Calculated properties

HISS predicts that the oxygen-vacancy–hydrogen complex near the interface of m-HfO$_2$(001) grown on a-SiO$_2$ (0.8 Å inside the m-HfO$_2$ layer, measured from interface 2) (remark: one site in one model; a metastable level in HSE06; the passivant doesn't stay bonded at the defect; includes a wider rearrangement of the stack; the same calculation in HSE06 missed its lab check) has a transition level above valence band of monoclinic HfO2 (+2/+1) of 2.77 eV.